With B3LYP-D4/C-PCM, we obtain for the second transition state in the aqueous cleavage of the Zn-Se bond of Zn(OH)(H2O)2-SeH (a cluster model of ZnSe) by HBr (3 further explicit waters, etchant at 1 mol/L, its parts already together, a path on which the metal first binds the new group; at this point: Zn-Se breaks) a Zn–Se_LG distance (LG: leaving group) of 3.212 Å and an imaginary-mode frequency νi (magnitude) of 61 cm⁻¹.
Calculations on the second TS in the oxidation of the Zn-Se linkage of the Zn(OH)(H2O)2-SeH ZnSe cluster by Br2 in aqueous solution (3 further explicit waters, etchant at 1 mol/L, multistep oxidation; at this point: Zn-Se breaks and Br-Br breaks) with B3LYP-D4/C-PCM yield a Zn–Se_LG distance (LG: leaving group) of 3.082 Å and an imaginary-mode frequency νi (magnitude) of 43 cm⁻¹.